Si-Si bond scission of the C-doped Si model cluster SiF₃-SiH₂CH₃ by HF₂⁻ in water, extra explicit waters: 3, etchant: 1 M, mechanism: associative
functional: ωB97M-V/SMD//B3LYP-D4
remark: this method missed its lab check
Gibbs energy of activation at 25 °C taken as the largest increase from the reactants or any preceding minimum: 86.5 kJ mol⁻¹
log10 k (Eyring, per bond, k in s⁻¹, 25 °C, 1 M etchant): -2.4
log_10 of the per-bond second-order Eyring rate constant (M⁻¹ s⁻¹) at 25 °C in the dilute limit: 0.0

hydroxylated (101) face of α-cristobalite SiO₂ with 4.9 OH nm⁻² present as single silanols, band of the antisymmetric W-F stretch of F bonded to W (mixed with the motion of the slab's own bonds; the higher in wavenumber of 2 such; 2 modes per cell) at the reacting site after the step O-SiMe3* + WF6 → O-WF5* + SiMe3F (earlier: SiMe3(NMe2) binds at O-H and loses NMe2 as HNMe2), cell area 1.6 nm²
functional: r2SCAN+rVV10
remark: such values missed their lab check in r2SCAN+rVV10; the product may have lower forms; less sure, as it couples to atoms that were held
harmonic vibrational frequency of the band's lowest mode: 670 cm-1
harmonic wavenumber of the highest mode in the band: 693 cm-1
harmonic IR band position for out-of-plane polarization: 675 cm-1
harmonic frequency for in-plane polarization: 681 cm-1

cubic BN (F-43m) with a 6.25% Se fraction on the N sublattice (5.3×10²¹ cm⁻³), non-SOC calculation, ordered array of neutral impurities, host at its undoped r2SCAN lattice constants
functional: r2SCAN
remark: the same calculation in HSE06 missed its lab check; the Fermi level is uncertain
Fermi level position above the VBM: 5.269 eV

P substituting for Ru at the Σ9 (221)[1-10] symmetric tilt grain boundary in CsCl-type RuAl, substituting for Ru 1.3 Å from the boundary plane, one solute atom per 0.80 nm²
functional: r2SCAN
remark: not checked against measurements
energy of the segregated solute minus that of the solute on a substitutional site in bulk RuAl: -1.88 eV

reaction CH₃CH₂OH* → CH₃CHOH* + H* on Ru(0001) precovered with 1.3 DMBD per nm², 1.59 nm² cell, dmbd: 2,3-dimethylbutadiene
functional: rev-vdW-DF2
remark: not checked against measurements
energy change of the surface reaction, each species adsorbed on its own: -0.15 eV

a shorted capacitor of tetragonal (P4mm) KNbO3 (001) between Ni-ended NiAl(001) electrodes, 16 cation planes thick, ending in NbO2 below and KO above, CsCl-type NiAl strained to fit the film, abrupt single-domain model, polarized toward the top interface, reached by spontaneous reversal from the opposite polarity, planes counted from the interface that the polarization points away from
functional: r2SCAN+rVV10
remark: not checked against measurements
out-of-plane polar displacement of cations relative to anions in cation layer 1: 0.09 Å
out-of-plane polar displacement of cations relative to anions in cation layer 2: 0.12 Å
out-of-plane polar displacement of cations relative to anions in cation layer 3: 0.15 Å
out-of-plane polar displacement of cations relative to anions in cation layer 4: 0.10 Å
out-of-plane polar displacement of cations relative to anions in cation layer 5: 0.15 Å
out-of-plane polar displacement of cations relative to anions in cation layer 6: 0.10 Å

amorphous Ga-Zn oxide (Ga:Zn = 2:1), O atom (bonded to 3 Ga at 1.89 to 1.97 Å), defect-free, quenched sample 5
functional: LAK on r2SCAN geometries
remark: such values missed their lab check; a learned potential made the glass
¹⁷O quadrupolar coupling constant C_Q: 5.74 MHz

metathesis reaction BH₂CH₃ + SiH₄ → BH₃ + SiH₃CH₃ in the gas phase
functional: PBE0-D3(BJ)//ωB97X-D3(BJ)
remark: not checked against measurements
enthalpy of activation at 298 K (singlet pathway, from separated reactants): 52.4 kJ mol⁻¹

a-InGaZnO (In:Ga:Zn = 1:4:1), Ga atom (neighbours O at 1.84, 1.85 and 1.99 Å; H at 1.56 Å; nearest metal Ga at 2.99 Å; 1.56 Å from the defect) at an O vacancy holding two H (charge 0; as two H on metals; the missing O was bonded to 2 Ga and 1 Zn; nearest metals Ga at 1.8 Å, Ga at 2.4 Å, Zn at 2.6 Å, Ga at 3.0 Å and Ga at 3.6 Å)
functional: LAK ΔSCF on r2SCAN geometries
remark: not checked against measurements; a learned potential made the glass; includes a lasting rearrangement of the glass
Ga 2p XPS binding energy shift vs. the mean over Ga atoms in the defect-free film: -0.33 eV

Sb at the Σ17 (530)[001] symmetric tilt grain boundary in bcc Mo, substituting for Mo 1.9 Å from the boundary plane, one solute atom per 0.87 nm²
functional: r2SCAN
remark: this method missed its lab check
impurity segregation energy with respect to the substitutional position in bulk Mo (negative = attractive): -0.79 eV

CaO in Fm3̄m, cubic, mode I cleavage on (211), both surfaces Ca–O terminated, initial interplanar distance 0.98 Å at the cleavage plane
functional: HSE06 on r2SCAN geometries
remark: not checked against measurements
relaxed cleavage energy (sum over both faces, 1×1 cell): 3.88 J/m²

lanthanum-doped tetragonal HfO₂ (space group P42/nmc) with La on 12.5% of its cation sites and compensating vacancies on 3.12% of its O sites, +2% biaxial strain relative to the polar phase's (001) plane, lowest-energy orientation for this phase, one Hf₂₈La₄O₆₂ SQS cell
functional: LDA
remark: not checked against measurements; the tetragonal cell is distorted, and is tetragonal only on average
shortest axis of the pseudocubic unit cell: 5.017 Å
intermediate pseudocubic lattice constant: 5.150 Å
longest cell edge in the pseudocubic setting: 5.315 Å

diamond cubic Si in Fd-3m, Au on Si's site next to interstitial Cr, in its lowest form at each charge
functional: HSE06
formation enthalpy change ΔHf of the defect (q = -1, EF = E_VBM) at -1.5% hydrostatic volumetric strain: 98 meV
formation enthalpy change ΔHf of the defect (q = -1, EF = E_VBM) at +1.5% hydrostatic volumetric strain: -97 meV
strain-induced change in formation energy of the defect in charge state -1 with the Fermi level at the valence band maximum, most favourable orientation, (001) biaxial strain of -2%: -28 meV
strain-induced change in formation energy of the defect in charge state -1 with the Fermi level at the valence band maximum, most favourable orientation, (001) biaxial strain of +2%: -443 meV
formation enthalpy change of the defect in charge state -1 with uniaxial loading along [110] to -1% strain, preferred orientation, Fermi energy at the valence-band edge: -92 meV
formation enthalpy change of the defect in charge state -1 with uniaxial loading along [110] to +1% strain, preferred orientation, Fermi energy at the valence-band edge: -106 meV

the aqueous cleavage of the Si-Ge bond of Si(GeH3)(OH)2-GeH3 (a cluster model of SiGe) by OH⁻, 1 further explicit water, etchant at 1 mol/L, associative path
functional: ωB97M-V/C-PCM//B3LYP-D4
remark: this method missed its lab check; with so few waters the separated reactants lie too high, so the etchant seems too reactive
free energy of the pre-reaction complex with respect to the isolated reactants at 25 °C: -48.0 kJ mol⁻¹
ΔG_TS1 vs. isolated reactants (Si–O bond making plus 2 H transfers, T = 25 °C): 2.7 kJ mol⁻¹
Gibbs free energy at 25 °C of adduct intermediate Int1 referenced to the infinitely separated reactants: -53.0 kJ mol⁻¹
Gibbs free energy of TS2 (Si–Ge bond cleavage) relative to the separated reactants at 25 °C: -51.7 kJ mol⁻¹
Gibbs free energy of the second intermediate (bond cleaved, new group on the central atom) relative to the separated reactants at 25 °C: -98.0 kJ mol⁻¹
Gibbs free energy of TS3 (H transfer) relative to the separated reactants at 25 °C: -77.7 kJ mol⁻¹

polar orthorhombic (Pca21) ZrO2 with Ge on 6.25% of the cation sites and Ce on 6.25% of the cation sites, stress-free, one quasi-random Zr28Ge2Ce2O64 cell, single domain, axis 1 the long one and 3 along the polarization as counted from fluorite
functional: r2SCAN+rVV10
remark: not checked against measurements; uncertain, as one strain is very soft
piezoelectric modulus d33: -7.4 pm/V
piezoelectric modulus d31: -0.1 pm/V
piezoelectric modulus d32: -8.7 pm/V
piezoelectric modulus d15: -13.0 pm/V
piezoelectric modulus d24: 27.9 pm/V

gas-phase proton-transfer reaction SiI₃CH₃ + HI → SiI₄ + CH₄
functional: transition-state theory with Eckart tunneling on PBE0-D3(BJ)//ωB97X-D3(BJ)
remark: the same calculation in ωB97M-V missed its lab check on rates
decadic logarithm of the reaction rate constant in cm³ per molecule per second at 100 °C in the high-pressure limit: -41.3
decadic logarithm of the reaction rate constant in cm³ per molecule per second at 200 °C in the high-pressure limit: -35.5
decadic logarithm of the reaction rate constant in cm³ per molecule per second at 300 °C in the high-pressure limit: -31.7
decadic logarithm of the reaction rate constant in cm³ per molecule per second at 400 °C in the high-pressure limit: -29.0